intermetallic Nb₂VRh in P4/mmm, No. 123, under biaxial strain of +4.5% in the (001) plane by hybrid DFT (HSE06) -> lowest zone-centre optic mode frequency (negative when imaginary) 49.62 cm⁻¹
BaOBr in C2/m by r²SCAN+D3(BJ) (remark: without LO-TO splitting) -> highest phonon wavenumber at q = 0 (without LO–TO splitting) 812 cm⁻¹
ordered In₀.₅Ga₀.₅Sb in Pmm2, No. 25 by hybrid DFT (HSE06) -> formation energy 0.04 eV/atom
intermetallic RuCo₂Ag in P3m1, No. 156, under an applied pressure of 9 GPa by DFT (PBEsol) -> lowest zone-centre optic mode frequency (negative when imaginary) 75.59 cm⁻¹
strontium tantalum oxide SrTaO₃ in Imma, No. 74 by DFT-LDA -> density of electronic states g(E) within roughly 0.4 eV on either side of the Fermi level 0.219 states/eV per atom
intermetallic V₃Mo₂Rh in P4/mmm, No. 123 by PET-OMAD-S (machine-learned potential) -> lowest zone-centre optic mode frequency (negative when imaginary) 92.23 cm⁻¹
cerium iron cobalt phosphide Ce₂FeCo₃P₄ in C222, No. 21 by MACE-MPA-0 (machine-learned potential) -> Hill shear modulus 66.07 GPa, E_Hill 164.6 GPa, Γ-point frequency of the computational cell's topmost phonon branch 323.0 cm⁻¹, mixing energy relative to CeFe₂P₂ and CeCo₂P₂ in the I4/mmm structure 1.669 meV per atom, νH 0.246, vL (polycrystal) 5.133 km/s
lanthanum yttrium scandium oxide La₂YScO₈ in Cm, No. 8 by r²SCAN+D3(BJ) -> hole effective mass (harmonic mean over directions) 1.905 mₑ, mixing energy relative to LaYO₄ and LaScO₄ in the Cm structure 3.326 meV per atom
ordered HfPtZn₀.₅Hg₀.₅ in C2/m, No. 12, under biaxial strain of -0.8% in the (001) plane by DFT (PBEsol) -> average volume per atom 17.4 Å³/atom
intermetallic Mg₃Cu₂In in P4/mmm, No. 123 by MACE-MPA-0 (machine-learned potential) -> formation energy -0.09 eV/atom
tantalum nitride Ta₄N₃ in I4/mmm, No. 139, +0.8% [001] uniaxial strain by PET-OMat-S (machine-learned potential) (remark: without LO-TO splitting) -> highest phonon wavenumber at q = 0 (without LO–TO splitting) 606 cm⁻¹
Mg3ZnSi2O8 in R-3m by DFT (PBEsol) -> me* 0.36 mₑ